First-principles data

W2TaS2Se4 (P3m1)
functional: LDA
DOS within ~0.2 eV of E_F: 0.472 states/eV per atom

TiS2 (P42/mnm), at 4 GPa
functional: r²SCAN
DOS within ~0.2 eV of E_F: 0.094 states/eV per atom

SrLaZn2Sb2 (P-3m1)
functional: vdW-DF-cx
DOS within ~0.2 eV of E_F: 0.531 states/eV per atom

TiSnTaS6 (P3m1)
functional: rVV10+SOC
DOS within ~0.2 eV of E_F: 0.347 states/eV per atom